DFT results

* Mn2Sc2Ca4O11 (space group P4/mmm): PET-OMat-S (machine-learned potential) (remark: not the ground state) shear modulus (Hill average) 68.51 GPa, Young's modulus (Hill average) 175.3 GPa, elastic constant C11 290.9 GPa, elastic constant C12 96.98 GPa, elastic constant C13 59.43 GPa, elastic constant C33 206.8 GPa